compound  symmetry  case  theory  remark  result
Ag2Zn3F8  C2/m  F vacancy, site 8j at 0.1 0.22 0.19  r2SCAN with HSE06 band edges  -  transition level above valence band (+1/-1) 2.53 eV; transition level below conduction band (+1/-1) 1.07 eV
Br1 Cu1 Hg1 Se1  Pmma, no. 51  lithium atom occupying a mercury lattice site, site 2f at 0.25 0.5 0.72  DD-RSH-CAM  -  transition level above valence band (0/-1) 1.26 eV; transition level below conduction band (0/-1) 1.28 eV
Cu2 Rb2 S4 Ti1  P4_2/mcm, no. 132  antisite titanium on the copper sublattice  DD-RSH-CAM  -  transition level above valence band (+2/+1) 0.42 eV; transition level below conduction band (+2/+1) 3.17 eV; transition level above valence band (+1/0) 1.75 eV; transition level below conduction band (+1/0) 1.84 eV; transition level above valence band (0/-1) 3.58 eV; transition level below conduction band (0/-1) 0.01 eV
Al4 Ga1 P5  Imm2, no. 44  native phosphorus interstitial  r2SCAN with HSE06 band edges  -  transition level above valence band (+1/0) 1.27 eV; transition level below conduction band (+1/0) 1.00 eV; transition level above valence band (0/-1) 1.33 eV; transition level below conduction band (0/-1) 0.94 eV
Ag2 Mg1 S4 Sn1  I-4, no. 82  strontium atom occupying a silver lattice site, site 2c at 0 0.5 0.25  r2SCAN with HSE06 band edges  -  transition level above valence band (+1/0) 1.89 eV; transition level below conduction band (+1/0) 0.04 eV
Ag1 Ga1 Te3 Zn1  Cm, no. 8  vanadium atom occupying a zinc lattice site  r2SCAN+rVV10 with HSE06 band edges  -  transition level above valence band (+1/0) 0.19 eV; transition level below conduction band (+1/0) 0.78 eV
m-zirconia  -  scandium atom occupying a zirconium lattice site  PBE0  the host may rearrange around Sc_Zr(+1)  transition level above valence band (+1/0) 0.73 eV
monoclinic HfO2  P21/c  Ba on Hf's site next to F on O's site  HSE06 hybrid DFT  the host may rearrange around Ba_Hf–F_O(+1)  transition level above valence band (+1/-1) 1.38 eV; transition level below conduction band (+1/-1) 4.31 eV
Ge1 Se3 Tl2  P-1, no. 2  lead atom occupying a thallium lattice site, site 2i at 0.25 0.18 0.89  r2SCAN+rVV10 with HSE06 band edges  -  transition level above valence band (+1/-1) 1.18 eV; transition level below conduction band (+1/-1) 0.42 eV
In1 P3 Si1  Pnma, no. 62  oxygen atom occupying a phosphorus lattice site, site 4c at 0.13 0.25 0.1  r2SCAN with HSE06 band edges  -  transition level above valence band (+1/0) 0.49 eV; transition level below conduction band (+1/0) 0.01 eV
Cu2 Se3 Si1  Cc, no. 9  nickel atom occupying a copper lattice site, site 4a at 0.01 0.25 0.5  r2SCAN with HSE06 band edges  -  transition level above valence band (+1/0) 0.55 eV; transition level below conduction band (+1/0) 0.84 eV; transition level above valence band (0/-1) 1.29 eV; transition level below conduction band (0/-1) 0.11 eV
La6 Mo1 O12  R-3, no. 148  native molybdenum interstitial  HSE06 hybrid DFT  -  transition level above valence band (+6/+5) 1.62 eV; transition level below conduction band (+6/+5) 2.10 eV; transition level above valence band (+5/+4) 1.99 eV; transition level below conduction band (+5/+4) 1.74 eV; transition level above valence band (+4/+3) 2.39 eV; transition level below conduction band (+4/+3) 1.33 eV
Cd1 Mg2 Se4 Zn1  I-42m, no. 121  antisite magnesium on the zinc sublattice  DD-RSH-CAM  further charges may be stable  transition level above valence band (+2/0) 0.14 eV; transition level below conduction band (+2/0) 3.31 eV
MgSO4·H2O  C2/c, no. 15  nitrogen atom occupying an oxygen lattice site, site 8f at 0.2 0.48 0.85  HSE06 hybrid DFT  further charges may be stable  transition level above valence band (0/-1) 2.50 eV; transition level below conduction band (0/-1) 5.17 eV
zinc-blende SiGe  F-43m, no. 216  arsenic–vacancy defect pair (As_Si–v_Si), an ordered alloy  HSE06 hybrid DFT  As_Si–v_Si(-2) can rearrange into a lower defect; As_Si–v_Si(-3) can rearrange into a lower defect  transition level above valence band (-2/-3) 1.00 eV; transition level below conduction band (-2/-3) 0.10 eV
Pt2 S6 Sn1  C2/m, no. 12  samarium atom occupying a platinum lattice site  r2SCAN+rVV10 with HSE06 band edges  further charges may be stable; 4f levels left out  transition level above valence band (0/-1) 0.50 eV; transition level below conduction band (0/-1) 1.43 eV